DFT results

1. reaction CCCHCHCHO* + O* → CCCHCCHO* + OH* on the Cu(111) surface: rev-vdW-DF2 (remark: not checked against measurements) reaction energy (each species adsorbed separately) -0.20 eV
2. strained Ge(001)-2x1:H (−3.0% in-plane, negative for compression), reaction H* + H* → H2(g) (recombinative desorption) at neighbouring atoms of two dimers in one row (Ge-H and Ge-H), periodic surface cell, 2.41 nm²: r2SCAN+rVV10 (remark: not checked against measurements) reaction energy (to the separated products) 1.65 eV, reaction energy (to the adsorbed products, before desorption) 1.64 eV, desorption energy of the gaseous product 0.01 eV